First-principles data

We ran SevenNet-0+D3(BJ) (machine-learned potential) on CdBeZn₂Se₂Te₂ (space group Cmm2) and found that its E_f is -0.48 eV atom⁻¹.

When spinel CdAl₂S₄ is calculated with optB88-vdW, the E_f is -1.22 eV atom⁻¹.

When HfSn₃S₈ (space group R3̄m) is calculated with PBEsol (remark: doubtful: it includes the strain energy of another functional's geometry), the E_f is -0.68 eV atom⁻¹.

We ran PBEsol on Sc2BN3 (space group Immm) and found that its E_f is -0.88 eV atom⁻¹.

We ran RPBE on SnCl4 (space group C2/c) (remark: doubtful: it includes the strain energy of another functional's geometry) and found that its E_f is -0.83 eV atom⁻¹.

We ran SevenNet-l3i5 (machine-learned potential) on CeFeCoGe₂ (space group I4̄m2) and found that its E_f is -0.56 eV atom⁻¹.

We ran PET-OMAD-S (machine-learned potential) on NaAgHgTe₂ (space group P4̄m2) and found that its E_f is -0.26 eV atom⁻¹.

When MnCoV₄O₈ (space group I4̄) is calculated with PBE+U, the E_f is -2.33 eV atom⁻¹.